DFT results

Calculations on PtCu2 in P-3m1, trigonal with PBEsol yield a formation energy of -0.08 eV per atom.
With RPA@r²SCAN, we obtain for Hf5Al in P-62m, hexagonal a formation energy of -0.11 eV per atom.
With TPSS, we obtain for ZrTa2WC4 in C2/m, monoclinic (remark: doubtful: it includes the strain energy of another functional's geometry) a formation energy of -0.59 eV per atom.
With LDA, we obtain for SrPb4S5 in Immm, orthorhombic (remark: doubtful: it includes the strain energy of another functional's geometry) a formation energy of -1.10 eV per atom.
With optB88-vdW, we obtain for a nanosheet of ZrSn4S2Se8 in Cm, monoclinic (1 monolayer) (remark: doubtful: it includes the strain energy of another functional's geometry) a formation energy of -0.42 eV per atom.
Calculations on V2IrRh5 in Amm2, orthorhombic with HSE06 yield a formation energy of -0.52 eV per atom.
With HSE06, we obtain for In6PSb5 in C2, monoclinic (remark: doubtful: it includes the strain energy of another functional's geometry) a formation energy of -0.23 eV per atom.
Calculations on Al7P3As4 in Cm, monoclinic with PBEsol yield a formation energy of -0.49 eV per atom.
With r²SCAN, we obtain for Nb8Ge in Fmmm, orthorhombic a formation energy of -0.08 eV per atom.
With HSE06, we obtain for hexagonal FeGe (remark: doubtful: it includes the strain energy of another functional's geometry) a formation energy of 0.08 eV per atom.
With HSE06, we obtain for Pd4Au3Al in I4/mmm, tetragonal (remark: doubtful: it includes the strain energy of another functional's geometry) a formation energy of -0.46 eV per atom.
With MACE-MPA-0 (machine-learned potential), we obtain for WPt12Cu3 in P4/mmm, tetragonal a formation energy of -0.17 eV per atom.
Calculations on Ga7AlP4As4 in R3m, rhombohedral with TPSS (remark: doubtful: it includes the strain energy of another functional's geometry) yield a formation energy of -0.39 eV per atom.
Calculations on Nb7C3N4 in P-6m2, hexagonal with PBEsol yield a formation energy of -0.89 eV per atom.
With vdW-DF3-opt1, we obtain for Ir6Rh6Ti3Al in Fmm2, orthorhombic (remark: doubtful: it includes the strain energy of another functional's geometry) a formation energy of -0.63 eV per atom.
Calculations on Ni5Al in Pmmn, orthorhombic with SevenNet-0 (machine-learned potential) yield a formation energy of -0.29 eV per atom.